ordered inverse spinel zinc orthostannate [P4₁22, no. 91], Ba-for-Sn substitution; DFT-r2SCAN (remark: this charge state isn't settled); distance from the Ba atom to its nearest neighbour, O (charge +4) 2.51 Å; displacement of the Ba atom from the lattice site (charge +4) 1.20 Å
amorphous In-Zn oxide (In:Zn = 1:5), O atom (bonded to 3 In; 3.70 Å from the defect) at two interstitial H from a split H2 (charge 0; as one H on metal and a hydroxyl; the metals nearest to either H are Zn at 1.6 Å, Zn at 2.4 Å, Zn at 2.5 Å, In at 2.6 Å and In at 2.7 Å); DFT-r2SCAN (remark: such values missed their lab check; a learned potential made the glass; includes a lasting rearrangement of the glass); quadrupole coupling C_Q of ¹⁷O 3.52 MHz; field-gradient asymmetry η 0.25
hydroxylated β-Ga2O3(010), with 5.8 terminal OH and 5.8 bridging OH per nm², C atom (in C2H6GaO3; bonded to 3 H and Ga) of the adsorbed product of the step O-GaMe2* + O3 → O-GaMe(OOOMe)* (earlier: GaMe3 binds at O-H and loses Me as CH4), coverage 0.73 per nm²; HSE06 ΔSCF on r2SCAN+rVV10 geometries (remark: its lab check passed, but had no case like this; the product may have lower forms); core-level C 1s binding energy (from the vacuum level of the adsorbate-free surface, calibrated to one measured line) 289.55 eV
V_O defect in amorphous Ga-Zn oxide, Ga/Zn = 1/1; HSE06 (relaxed in HSE06) (remark: a learned potential made the glass; not checked against measurements); standard deviation over sites of the lowest single-hop barrier (charge +2, the vacancy moves) 0.43 eV
reaction Si3H8* → SiH3SiH2* + SiH3* on Si-terminated CoSi2(111) precovered with 1.3 iPr-amd per nm², 1.49 nm² cell, iPr-amd: N,N'-diisopropylacetamidinate; optB88-vdW//rev-vdW-DF2 (remark: the same calculation in rev-vdW-DF2 missed its lab check on clean surfaces' barriers; a lower path, on which other bonds change too, may exist; only an estimate, as no saddle converged; the clean surface's cell may differ in width); energy of the transition state less that on the clean surface, both relative to the gas 0.06 eV
Ga substituting for Si near the SiO₂/GaN interfaces on both polar faces, 5.7 Å deep in a-SiO₂ on N-face GaN (0001̄), interface 2, 4 O neighbours; DFT-HSE06 (remark: one site in one model; shallow levels aren't counted); stable charge with the Fermi level at the VBM of GaN 0.00 e; stable charge with the Fermi level at the CBM of GaN -1 e
fourth transition state in the aqueous cleavage of the Ta-O bond of TaO(OH)2-OTaO(OH)2 (a cluster model of Ta2O5) by H2O2 (keeping its O-O bond), 3 further explicit waters, etchant at 1 mol/L, a path on which the metal first binds the new group; at this point: Ta-O breaks and H transfer; ωB97M-V/SMD//B3LYP-D4; Ta-O Wiberg bond order (bond to the leaving group) 0.06; intrinsic atomic orbital charge on the central Ta 1.98 e; intrinsic atomic orbital charge on the leaving O -0.80 e
[Zr(C₆H₁₂NO₃)(OH)(H₂O)] (solvent: water), octahedral, singlet, ligand bound by 3 alcohol O and 1 amine N; ligand, in any protonation state: triethanolamine; ωB97M-V/SMD//B3LYP-D4 with 12 explicit outer waters; total intrinsic atomic orbital charge on the outer waters -0.26 e
β-Si3N4(10-10) with 4.5 NH2 and 4.5 NH per nm², band of the wag of NH2 bonded to Hf and Si (mixed with the twist of NH2 bonded to Hf and Si; one mode per cell) at the reacting site after the step N-H* + HfCl4 → N-HfCl3* + HCl, 1.3 nm² cell; DFT-PBEsol (remark: not checked against measurements; the product may have lower forms); infrared intensity (per cell, field normal to the surface) 40 km/mol
monoclinic hafnia [P2₁/c, no. 14], Cu interstitial defect neighboring a N-for-O substitution, charge +1, spin 1/2, on the O site with 3 Hf at a mean 2.08 Å, about C1 symmetry, nucleus: Hf with 6 O at 2.05 to 2.23 Å and 1 N at 2.14 Å, 2.9 Å from the atom with the most spin; DFT-HSE06 (remark: hardly checked against measurements for such a metal; the isotropic part lacks core polarization); isotropic ¹⁷⁷Hf hyperfine coupling a -5.83 MHz; axial ¹⁷⁷Hf hyperfine coupling b (A∥ = a + 2b) -0.15 MHz
monoclinic zirconium dioxide, N-for-O substitution neighboring an Al-for-Zr substitution, charge +3, spin 1/2, on the O site with 3 Zr at a mean 2.09 Å, about C1 symmetry, nucleus: N with 2 O at 1.30 to 1.35 Å, 1 Al at 1.92 Å and 1 Zr at 2.86 Å, part of the defect and with the most spin; DD-PBE0 on HSE06 geometries; isotropic ¹⁴N hyperfine coupling a 37.1 MHz; axial ¹⁴N hyperfine coupling b (A∥ = a + 2b) 33.5 MHz; quadrupole coupling eQVzz/h of ¹⁴N 4.73 MHz; net spin on the atom (in its Voronoi cell) 0.553 electrons
InAl3P4 [P-43m], interstitial Na, an ordered alloy, in the growth that favours it most, with chemical potentials relative to the elements of -0.6 eV for Na; r2SCAN with HSE06 band edges + a hydrogenic model with r2SCAN's band mass (remark: a lower state may be missing; not checked against measurements); formation energy with Fermi level at valence band top (charge 0) 2.52 eV
wurtzite GaN with 4.17% Cr on the cation sublattice, relaxed lattice parameters and positions (zero stress), one Ga₄₆Cr₂N₄₈ SQS, no configurational averaging; DFT (LDA) (remark: the same calculation in HSE06 missed its lab check); calculated band gap (counting any defect levels) 0.02 eV
4H-SiC [P63mc], Be on Si's site next to P on C's site, in its lowest form at each charge; HSEsol (remark: not checked against measurements); transition level above valence band (0/-1) 0.77 eV; pressure coefficient of the transition level's height above the valence band (0/-1) 9 meV/GPa; pressure coefficient of the transition level's depth below the conduction band (0/-1) -6 meV/GPa
Al(N(CH3)2)2(iPr-amd) adsorbed on Al-terminated Ni2Al3(10-11), iPr-amd: N,N'-diisopropylacetamidinate; rev-vdW-DF2 (remark: this method missed its lab check on binding energies); harmonic free energy of adsorption at 10 Pa (200 °C) -0.65 eV; harmonic free energy of adsorption at 10 Pa (300 °C) -0.27 eV; harmonic free energy of adsorption at 10 Pa (400 °C) 0.11 eV
sapphire (aluminum oxide), Zr-for-Al substitution neighboring a Zn-for-Al substitution, ground-state configuration in each charge state; DFT-HSE06 (remark: not checked against measurements); relaxation volume (charge 0) 16.0 Å³; slope of the formation energy with tensile biaxial strain in the (001) plane (charge 0) -457 meV/%; slope of the formation energy with tensile strain under uniaxial stress along [100] (charge 0) -160 meV/%
interstitial H in amorphous In2O3 (in cells of 150 atoms), 150-atom supercell, sample 4, E_F at the CBM, referenced to ½H₂; HISS (remark: a learned potential made the glass; not checked against measurements); formation energy at the most stable site (charge +1) -1.53 eV; formation energy at the most stable site (charge -1, counting only the hydride at -1) 0.93 eV
aqueous cleavage of the Si-H bond of Si-H on the dimer of a nine-atom cage cut from Si(100) and capped with H (a cluster model of silicon) by NH2O⁻, 3 additional explicit H₂O, etchant at 1 mol L⁻¹, associative reaction path; B3LYP-D4/C-PCM (remark: this method missed its lab check); Gibbs energy rise at 25 °C (between the two points that set ωB97M-V's barrier) 92.8 kJ/mol
reaction CoCp(CO)2* → CoCp(CO)* + CO* on Co/Si-terminated CoSi(100) precovered with 6.4 Cl per nm², 1.56 nm² of surface per periodic cell; rev-vdW-DF2 (remark: this method missed its lab check on clean surfaces' barriers; the barrier may be too high, as the path starts above the reactants' lowest state; any barrier to entering the layer is left out); energy of the transition state relative to the gas-phase reactant -0.36 eV
amorphous indium zinc oxide with an atomic In:Zn ratio of 1:3, Zn atom (bonded to 4 O; 2.94 Å from the defect) at interstitial H (charge -1; as a hydroxyl; nearest metals In at 2.6 Å, Zn at 2.7 Å, In at 2.7 Å, Zn at 2.9 Å and Zn at 2.9 Å); HSE06 on r2SCAN geometries (remark: such values missed their lab check; a learned potential made the glass; it may ionize in a larger cell; metals trap two of the electrons, and in HSE06 such forms are almost never as stable as charge +1; includes a lasting rearrangement of the glass); quadrupole coupling C_Q of ⁶⁷Zn -21.3 MHz
amorphous indium gallium oxide with an atomic In:Ga ratio of 1:2, H atom (neighbours Ga at 1.51 Å (which has 3 O); nearest O at 2.56 and 2.58 Å) at an O vacancy holding one H (charge -1; as H on metal; the missing O was bonded to 1 In and 2 Ga; nearest metals Ga at 1.7 Å, Ga at 1.9 Å, In at 2.2 Å, In at 3.2 Å and Ga at 3.5 Å); LAK on r2SCAN geometries (remark: such values missed their lab check, which had only other elements; a learned potential made the glass; the structure isn't a minimum in HSE06; metals trap two of the electrons, and in HSE06 such forms are almost never as stable as charge +1); quadrupole coupling C_Q of ²H 0.091 MHz; field-gradient asymmetry η 0.04
near-interfacial O_i defect in an a-Al₂O₃/a-In₃GaZn₂O₈ stack, in a-Al₂O₃, 2.3 Å from interface 1, bonded to 2 O when q = +2 and to 1 Al + 1 In + 1 Zn when q = -2; DFT-HSE06 (remark: one site in one model; a metastable level; the defect moves or rebonds away from this site; its depth differs with its charge; this method missed its lab check); transition level above valence band of amorphous In3GaZn2O8 (0/-1) 1.93 eV; transition level below conduction band of amorphous In3GaZn2O8 (0/-1) 0.33 eV; transition level above valence band of amorphous Al2O3 (0/-1) 1.76 eV; transition level below conduction band of amorphous Al2O3 (0/-1) 3.68 eV
amorphous In-Ga-Zn oxide (In:Ga:Zn = 2:3:1), H that isn't a hydroxyl's at an O vacancy holding one H (charge 0; with one electron trapped on metals); LAK on r2SCAN geometries (remark: not checked against measurements; a learned potential made the glass; such forms are almost never the stable ones; some sites may ionize in a larger cell; some sites aren't minima in HSE06; some sites have a separate and much higher structure than the next lower charge's); isotropic ¹H hyperfine coupling (mean over 22 sites) 70 MHz; isotropic ¹H hyperfine coupling (lowest of 22 sites) 4.0 MHz; isotropic ¹H hyperfine coupling (highest of 22 sites) 340 MHz; scatter (1σ) of the isotropic ¹H hyperfine coupling (over 22 sites) 89 MHz; isotropic ¹H hyperfine coupling (mean over the 5 sites where it's bonded to 1 Ga) 28 MHz; isotropic ¹H hyperfine coupling (mean over the 3 sites where it's bonded to 2 In) 152 MHz
Ti₂AlN [P6₃/mmc, no. 194], MAX phase, uniaxial tension along [101̄0], all other stress components relaxed; DFT-r2SCAN; true tensile stress (at 15% tensile strain) 24.3 GPa; true tensile stress (at 17.5% tensile strain) 25.2 GPa; true tensile stress (at 20% tensile strain) 25.6 GPa; true tensile stress (at 22.5% tensile strain) 25.8 GPa; true tensile stress (at 25% tensile strain) 25.8 GPa; true tensile stress (at 27.5% tensile strain) 25.4 GPa